Computed values

formula	system	method	remark	energy gained on bringing a Pd vacancy from far away to a neighbouring site [eV]
Si_Pd substitutional defect in amorphous Pd80Si20	mean over sites	RPBE on r2SCAN geometries	not checked against measurements; a learned potential made the glass; some hops differ from the host atom's; only 2 sites gave a value; sites were chosen for an easy hop of the host's atom	0.40